Computed values

WCl₅ on Ru(0001) precovered with 0.25 ML O in hcp sites, (2×2) cell, undissociated, 0.99 molecules/nm² | r2SCAN+rVV10 | shortest Cl(adsorbate)-Ru(surface) bond length: 2.46 angstrom | shortest W(adsorbate)-O(surface) bond length: 2.01 angstrom | largest W-Cl bond length change upon adsorption: 0.316 angstrom
BCl3 adsorbed on bare RuAl(110), coverage 1.00 per nm², intact | r2SCAN+rVV10 (remark: at best metastable, as a reacted form is lower in r2SCAN+rVV10) | shortest Cl(adsorbate)-Ru(surface) bond length: 2.55 angstrom | largest B-Cl bond length change upon adsorption: 0.013 angstrom